Calculated properties

tetragonal Fe3Co2Ni in P4/mmm by PBE → density of states within about 0.2 eV of the Fermi level 1.079 states/eV per atom, spin polarisation near the Fermi level -71.46 %, shear modulus (Hill average) 56.27 GPa, Young's modulus (Hill average) 153.2 GPa, elastic constant C11 210.1 GPa, elastic constant C12 178.7 GPa
trigonal Al2GaAs3(11-20) in P3m1, 4.0 Å thick film by SCAN → ionization energy 5.7 eV
LaOI in P4/nmm, neutral H interstitial, 24-atom cell, from the pure elements by r2SCAN+D4 (remark: doubtful: it includes the strain energy of another functional's geometry) → formation energy 3.1 eV
zinc blende HgSe(110) in F-43m, 20.0 Å thick film by PBEsol → work function 5.3 eV